{"formula": "Y3Pd12Ag", "sg": "P4/mmm", "case": "neutral Ag-on-Y antisite (site 2 of 2), 32-atom cell", "xc": "r²SCAN", "average nearest-neighbor outward relaxation at the defect site [Å]": -0.035, "largest atomic shift in the host crystal [Å]": 0.077}
{"formula": "intermetallic Pt3Cu5", "sg": "No. 166", "case": "neutral Pt_{Cu} (site 1 of 3), 32-atom simulation cell", "xc": "r²SCAN", "average nearest-neighbor outward relaxation at the defect site [Å]": 0.028, "largest atomic shift in the host crystal [Å]": 0.058}
{"formula": "Hf6VSb2 (hafnium vanadium antimonide)", "sg": "No. 157", "case": "neutral vanadium-on-Sb antisite defect, 27-atom simulation cell", "xc": "r²SCAN", "average nearest-neighbor outward relaxation at the defect site [Å]": -0.105, "largest atomic shift in the host crystal [Å]": 0.282}
{"formula": "K2Cu3Se4O12", "sg": "No. 2", "case": "neutral V_{Se} (site 1 of 2), 42-atom simulation cell", "xc": "r²SCAN", "average nearest-neighbor outward relaxation at the defect site [Å]": -0.603, "largest atomic shift in the host crystal [Å]": 1.379}
{"formula": "Pd2As", "sg": "Cc", "case": "neutral Pd-on-As antisite (8-fold site), 36-atom cell", "xc": "r²SCAN", "average nearest-neighbor outward relaxation at the defect site [Å]": 0.081, "largest atomic shift in the host crystal [Å]": 0.385}
{"formula": "SrMg4Ge3 (strontium magnesium germanide)", "sg": "No. 123", "case": "neutral V_{Ge} (8-fold site), 32-atom simulation cell", "xc": "r²SCAN", "average nearest-neighbor outward relaxation at the defect site [Å]": -0.044, "largest atomic shift in the host crystal [Å]": 0.045}
{"formula": "La2Ir3AgGa4", "sg": "P-4m2", "case": "neutral Ir vacancy (5-fold site), 30-atom cell", "xc": "r²SCAN", "average nearest-neighbor outward relaxation at the defect site [Å]": -0.060, "largest atomic shift in the host crystal [Å]": 0.168}
{"formula": "CdHgSSe", "sg": "No. 31", "case": "neutral S_{Se}, 32-atom simulation cell", "xc": "HSE", "average nearest-neighbor outward relaxation at the defect site [Å]": -0.086, "largest atomic shift in the host crystal [Å]": 0.095}